DFT results

monoclinic Bi3LaO12Ti3 in Pc | a fit to the RPA's screening (on r2SCAN's bands) | inverse range of the screening 1.40 Å⁻¹
NaTl3Se4 in P4/mcc, (100) surface | r2SCAN+rVV10 | surface energy 0.33 J/m2